Calculated properties

r2SCAN meta-GGA predicts that Mn2Ge (space group P63/mmc) has a mass per unit volume of 7.01 g cm⁻³, an energy above the convex hull of competing phases of 29 meV per atom, a cohesive energy per atom of 3.60 eV per atom and a DOS at the Fermi level of 0.41 per eV per atom.
r2SCAN meta-GGA gives BaZrTe3 (space group Pnma) a formation energy of -1.48 eV per atom.
r2SCAN meta-GGA gives face-centered cubic palladium a shear modulus of elasticity of 58 GPa and a Young's modulus of 157 GPa. In experiments on Pd (Fm-3m), the shear modulus is 43 GPa (polycrystal) and the Young's modulus is 112 GPa (fcc, 298 K).
r2SCAN meta-GGA predicts that SrAlIO6 (space group P312) has a shear modulus of elasticity of 56 GPa and a Young's modulus of 144 GPa.
r2SCAN meta-GGA gives the (20-1) surface of MnCoSi2 (space group P21) a specific surface energy of 1.83 J/m2.
r²SCAN+U predicts that LiVF5 (space group C2/c) (remark: not an altermagnet) has a spin polarisation of the current along its most favourable direction of 0.00 %, a largest altermagnetic band splitting of 0.00 eV and a mean altermagnetic spin-splitting energy ⟨ΔE⟩ of 0.000 eV.
r2SCAN meta-GGA gives Fe7Co2 (space group P-3m1) a maximum local magnetic moment of 2.88 Bohr magnetons, a magnetic polarization J of 2.50 T, a magnitude of the spin polarization at the Fermi level of 22 % and an energy change from FM to the most stable non-FM ordering of 149 meV per magnetic atom.
r²SCAN+U predicts that ScV2O6 (space group Cm) has a mass per unit volume of 3.35 g cm⁻³ and an energy above the convex hull of competing phases of 56 meV per atom.